r2SCAN+rVV10 predicts that polar orthorhombic (Pca21) Hf0.5Zr0.5O2 with Ti on 6.25% of the cation sites ((001) film at -2% biaxial strain, one quasi-random Hf15Zr15Ti2O64 cell) has an effective number of nearest neighbors of Ti of 6.3, a mean bond length around Ti of 2.019 Å, an effective number of nearest neighbors of Hf of 6.8, a mean bond length around Hf of 2.115 Å, an effective number of nearest neighbors of Zr of 6.8 and a mean bond length around Zr of 2.127 Å. r2SCAN + spin-orbit coupling predicts that La3Os (Pnma) (r2SCAN structure, axes c < a < b) has an areal ballistic conductance for transport normal to the (001) plane of 0.130 ×10¹⁵ S/m², an areal ballistic conductance for transport normal to the (100) plane of 0.152 ×10¹⁵ S/m², an areal ballistic conductance for transport normal to the (010) plane of 0.182 ×10¹⁵ S/m², an areal ballistic conductance for transport normal to the (110) plane of 0.170 ×10¹⁵ S/m², an areal ballistic conductance for transport normal to the (101) plane of 0.148 ×10¹⁵ S/m² and an areal ballistic conductance for transport normal to the (011) plane of 0.158 ×10¹⁵ S/m². ωB97M-V//ωB97X-D3(BJ) gives the gas-phase dissociative electron attachment e⁻ + CF3OH → CF3O + H⁻ (parent molecule: trifluoromethanol) (remark: not checked against measurements) a thermochemical onset at 0 K of 4.24 eV. LAK + defect scattering theory predicts that off-center O on Ti's site in TiSi2 (Fddd) (with a the shortest axis and c the longest) (remark: not checked against measurements) has an orientationally averaged specific residual resistivity (dilute limit) of 27.1 μΩ cm per at.%. r2SCAN+rVV10 gives Sr-doped polar orthorhombic ZrO2 (Pca2₁) with Sr on 6.25% of cation sites and charge-compensating vacancies on 3.12% of O sites ((001) film at 0% biaxial strain, one quasi-random Zr30Sr2O62 cell) a mass per unit volume of 5.885 g cm⁻³ and an effective polar phonon wavenumber of 293 1/cm. a collision-limit estimate on ωB97M-V//PBE0-D3(BJ) gives the gas-phase reaction Lu(OH)3 → Lu(OH)2 + OH (remark: not checked against measurements) a common logarithm of an upper bound on the high-pressure-limit rate constant in s⁻¹ at 200 °C of -38.2, a common logarithm of an upper bound on the high-pressure-limit rate constant in s⁻¹ at 300 °C of -28.5 and a common logarithm of an upper bound on the high-pressure-limit rate constant in s⁻¹ at 400 °C of -21.7. RPBE//r2SCAN+rVV10 predicts that the (0001) surface of GaN, three quarters of its topmost gallium atoms capped by NH2 and the remainder by NH3, after exchanging 1.0 NH2 per square nanometer for fluorine (1.05 nm² cell) (remark: the polar slab has an unscreened field) has a ΔE_vac vs. the unmodified surface (referenced to the potential deep in the slab) of 0.19 eV. LDA predicts that (Zn, Hf)-codoped w-GaN with Zn on 4.17% and Hf on 4.17% of cation sites (stress-free, one quasi-random Ga44Zn2Hf2N48 cell) (remark: not checked against measurements) has a static dielectric constant perpendicular to c at fixed strain of 9.99 and an ε33^S (static) of 11.21. HSE06-D3(BJ)//r2SCAN+rVV10 predicts that Mo(CO)6 adsorbed on a-SiO2 (F coverage: 4.1 nm⁻²) (1.45 nm² cell) (remark: not checked against measurements; one patch of a glass that a learned potential made; the slab has a lower form) has an adsorption energy for molecular (undissociated) adsorption, negative if favorable of -0.74 eV. ωB97M-V/C-PCM//B3LYP-D4 gives the aqueous cleavage of the Si-F bond of SiH3-F by water (helped by HF) (3 further explicit waters, etchant at 1 mol/L, associative path) (remark: this method missed its lab check) a reactant-complex free energy at 25 °C, referenced to the free reactants of 27.0 kJ/mol, a Gibbs free energy change for forming the intermediate adduct from the separated reactants at 25 °C of 24.2 kJ/mol, a free energy of the second transition state (Si–F bond breaking and 5 hydrogen transfers) with respect to the isolated reactants at 25 °C of 67.7 kJ/mol and a Gibbs free energy of the product complex relative to the separated reactants at 25 °C of 56.6 kJ/mol. r2SCAN gives an In atom (bonded to 5 O; 3.94 Å from the defect) at interstitial H (charge +1; as a hydroxyl; nearest metals In at 2.6 Å, In at 2.7 Å, In at 2.8 Å, Ga at 2.9 Å and In at 3.5 Å) in amorphous In-Ga oxide (In:Ga = 3:1) (remark: not checked against measurements; a learned potential made the glass; without the cell's charged background, about 0.2 eV higher per unit of positive charge; with the core hole its sign may differ) a ΔEB(In 1s, initial state) with respect to the pristine-film In average of 0.34 eV and an In 1s BE shift (initial state only, same atom, defective minus pristine) of 0.08 eV. r2SCAN predicts that Cu substituting for Si at the Σ13 (510)[001] symmetric tilt grain boundary in diamond-cubic Si (most stable site, charge 0, one solute atom per 1.51 nm²) has a nearest Si neighbor distance of the Cu solute of 2.29 Å, a q_Bader of the Cu solute of -0.36 e, a Hirshfeld magnetic moment of the Cu solute of 0.15 Bohr magnetons and a Voronoi polyhedral volume of the Cu solute atom of 19.4 Å³. r2SCAN predicts that an In atom (bonded to 5 O and 1 H; to 6 O without the defect; 2.30 Å from the defect) at an O vacancy holding two H (charge +2; as one H on metal and a hydroxyl; the missing O was bonded to 3 In and 1 Zn; nearest metals Zn at 1.7 Å, In at 2.2 Å, In at 2.3 Å, In at 2.5 Å and Zn at 3.0 Å) in non-crystalline InGaZnO4 (remark: such values missed their lab check, which had only other elements; a learned potential made the glass) has a nuclear quadrupole interaction constant C_Q(¹¹⁵In) of 215 MHz and an EFG asymmetry parameter η of 0.59. optB86b-vdW predicts that an antiparallel bilayer of HfSe2 sliding from AbC AcB to AbC BaC stacking (under a vertical pressure of 1 GPa, sites lettered from the bottom, anions in capitals) (remark: the same calculation in r2SCAN+rVV10 missed its lab check; sensitive to the choice of valence shells) has a shear domain wall width (Frenkel-Kontorova model) of 3.68 nm. r2SCAN with semicore states gives an O atom (bonded to 3 In and 1 Zn at 1.94 to 2.27 Å) in amorphous oxide with a metal composition of In:Ga:Zn = 3:1:2 (defect-free, quenched sample 2) (remark: such values missed their lab check; a learned potential made the glass) an electric quadrupole coupling constant C_Q of the O-17 nucleus of -3.10 MHz. transition-state theory on optB88-vdW//r2SCAN+rVV10 predicts that the reaction [C2H3O2]* + Mo(PhEt)2 → [C2H3O2]Mo(PhEt)* + PhEt (Mo(PhEt)2 = bis(ethylbenzene)molybdenum) at a full inhibitor layer of acetic acid (bound by AcOH → C2H3O2* + ½ H2; 5.6 per nm²) on clean TiN(100) (1.78 nm² cell, gas at 10 Pa) (remark: not checked against measurements; a spectator ligand has slipped on or left its metal; an unconfirmed saddle; with estimated vibrations) has a lg(r_net / s⁻¹) per site, competing pathways excluded, T = 150 °C of -35.3, a lg(r_net / s⁻¹) per site, competing pathways excluded, T = 250 °C of -28.9 and a lg(r_net / s⁻¹) per site, competing pathways excluded, T = 350 °C of -24.5. optB88-vdW//r2SCAN+rVV10 predicts that the reaction Ru(EtCp)(NC4H4) → C11H12NRu* + H* (by C-H scission; Ru(EtCp)(NC4H4) = (ethylcyclopentadienyl)(pyrrolyl)ruthenium) on clean (0001) facet of Ru (1.01 nm² cell) (remark: not checked against measurements) has an E(adsorbed products) − E(separated reactants) of -3.49 eV. RPBE gives a single Cu adatom on Ta(110) with 0.25 ML Pt substituted into the top layer (remark: not checked against measurements; the added element's arrangement is assumed) an adatom migration barrier for hopping in the most favourable direction of 0.348 eV. HSE06 gives an O atom (bonded to 1 H at 0.99 Å and 2 Hf at 2.06 to 2.12 Å; bonded to the added H; 1.7 Å into the amorphous HfO2 from the interface) at an O vacancy with added 2 H (charge +4; 0.3 Å into the amorphous In2O3 from the interface) in a stack of amorphous HfO2 on amorphous In2O3 (remark: one small model of the interface; includes a wider rearrangement of the stack; atoms move off their sites; the passivant doesn't stay bonded at the defect) a ground-state IAO charge of O of -0.75 e. ωB97M-V//PBE0-D3(BJ) predicts that the gas-phase reaction GeCl3(OCH2CF3) → GeCl3 + OCH2CF3 (remark: not checked against measurements) has a bond dissociation energy at 298 K (as an enthalpy) of 349.9 kJ/mol, a reaction Gibbs energy, ΔrG, at T = 298 K and p = 1 bar of 292 kJ/mol, a reaction Gibbs energy, ΔrG, at T = 500 K and p = 1 bar of 251 kJ/mol and a reaction Gibbs energy, ΔrG, at T = 700 K and p = 1 bar of 209 kJ/mol. LAK on r2SCAN geometries gives an O atom (neighbours Ga at 1.85 Å (which has 3 O), Ga at 1.90 Å (4 O), Zn at 1.96 Å (4 O); 3.06 Å from the defect) at an O vacancy (charge +1; the missing O was bonded to 1 Ga and 3 Zn; nearest metals Ga at 1.8 Å, Zn at 2.1 Å, Zn at 2.7 Å, Ga at 2.8 Å and Zn at 3.1 Å) in amorphous Ga-Zn oxide (Ga:Zn = 1:1) (remark: a learned potential made the glass; this form is never the stable one in HSE06) a l = 0 component of the spin population in the atom's PAW augmentation sphere of 0.005 electrons and a spin-up minus spin-down p occupancy of the atom's PAW sphere of 0.059 electrons. rev-vdW-DF2 predicts that SiH4 adsorbed on Si/Ti-terminated Ti5Si3(0001) (remark: the program warned about an electronic state) has a ZPE change on adsorption of 0.02 eV, a work function shift on adsorption at 1 adsorbate per 1.44 nm² of 0.15 eV and a largest harmonic frequency of the adsorbed species of 2116 1/cm. rev-vdW-DF2//r2SCAN+rVV10 gives the reaction S(g) → S(surface) on clean Ir(111) surface after uptake of 1.3 S atoms/nm² (0.76 nm² cell) (remark: r2SCAN+rVV10 missed its lab check) a cumulative average reaction energy up to this coverage, starting from zero of -5.57 eV. RPBE//rev-vdW-DF2 predicts that the elementary step CH3N(CH3)CH2CHN(CH3)CH3* → CH3N(CH3)CHCHN(CH3)CH3* + H* on the Ni-terminated (100) surface of δ-Ni2Si (axes b < a < c) has an Ea from the adsorbed reactant of 0.90 eV. optB88-vdW//rev-vdW-DF2 gives CH3C(O)NC* → CH3CO* + CN* on Cu(111) (remark: not checked against measurements) a ΔEr (each adsorbed species calculated separately) of 0.41 eV. PBEsol gives an ordered alloy with P on 1 of 8 N sites in AlN (P63mc) (wurtzite structure, neutral Al8N7P cell of symmetry P3m1, in tension along [0001], other stresses relaxed) a true stress at 1% tensile strain of 2.79 GPa, a true stress at 2.5% tensile strain of 7.05 GPa, a true stress at 5% tensile strain of 14.1 GPa, a true stress at 7.5% tensile strain of 20.7 GPa, a true stress at 10% tensile strain of 26.4 GPa and a true stress at 12% tensile strain of 29.3 GPa. HSE06 gives an As dangling bond (backed by three Ga) with added H near the interface of HfO2 on GaAs(110) (0.9 Å into the GaAs from interface 1, the upper (110) face of GaAs against HfO2) (remark: one site in one model; a lower structure may be missing; not checked against measurements) a passivation energy referenced to molecular H2 (negative = exothermic, EF at mid-gap of GaAs) of 0.50 eV. RPBE//r2SCAN+rVV10 predicts that the reaction SiH4(g) + H* → SiH3* + H2(g) (exchange with a surface group; the molecule's H atom bonds to the surface group's H atom, and the rest of the molecule stays on the surface) at a surface P atom on H-covered GaP(001)-2×2 (one H on each dimer, 1.18 nm² cell) (remark: not checked against measurements) has a barrier height referenced to the adsorbed state of 1.48 eV, an apparent barrier referenced to separated reactants of 1.66 eV, a reverse barrier from the adsorbed products of 1.10 eV and an overall barrier height, largest energy difference between any state and a later, higher one, counting desorption of 1.66 eV. ωB97X-D3(BJ) predicts that gaseous BMe2(OiPr)⁺ (doublet, cation of: isopropoxydimethylborane) has a maximum Hirshfeld α − β electron population of any one Me ligand of 0.45 and a Hirshfeld ρ_spin(OiPr) of 0.20. HSE06 predicts that an O vacancy near the SiO2/4H-SiC(1-100) interface (1.2 Å into the amorphous SiO2 from interface 2, at a site bonded to 2 Si) (remark: one site in one model) has a net spin magnetic moment in charge state +1 of 1 Bohr magnetons, a closest Si–Si distance across the vacancy at charge +1 of 3.05 Å and a largest Hirshfeld-projected spin on any one atom, an Si atom, charge state +1 of 0.32 Bohr magnetons. HSE06 predicts that tetragonal (P42/nmc) ZrO2 with S on 6.25% of the anion sites (stress-free, Zr32O60S4 cell) (remark: not checked against measurements; the tetragonal cell is distorted, and is tetragonal only on average) has a calculated band gap (counting any defect levels) of 4.04 eV. RPBE at r2SCAN's lattice predicts that the H–vacancy complex (H_i–Va_O) in θ-Al2O3 (charge -1, at a 3-fold site of O, Cs symmetry, local vibrational mode: the highest of 3, an asymmetric Al-H-Al stretch) has a vibrational frequency in the harmonic approximation of 2107 1/cm.